Computed values

* Bi1 Br1 O4 Sb1 Y1 (space group I4/mmm, no. 139): PBEsol (remark: without LO-TO splitting) maximum zone-center phonon frequency (no LO-TO splitting) 562 1/cm
* ordered GaSe0.5S0.5 (space group P3m1, no. 156), -4.5% (0001) biaxial strain, out-of-plane dimension fixed: PBE+D3(BJ) average nearest-neighbor distance 2.374 Å, shortest S–X distance (X in the first shell) 2.330 Å, longest S–neighbour distance in the first coordination sphere 2.333 Å